{"formula": "low-density a-InGaZnO₄ model with ρ = 4.75 g·cm⁻³", "case": "O atom (bonded to 1 In, 1 Ga and 1 Zn; 3.75 Å from the defect) at an O vacancy holding one H (charge +1; as H on metal; the missing O was bonded to 1 In and 3 Zn; nearest metals Zn at 1.9 Å, In at 1.9 Å, Zn at 2.0 Å, Zn at 3.1 Å and Zn at 3.2 Å)", "xc": "LAK on r2SCAN geometries", "remark": "such values missed their lab check; a learned potential made the glass", "quadrupole coupling C_Q of ¹⁷O [MHz]": 4.05}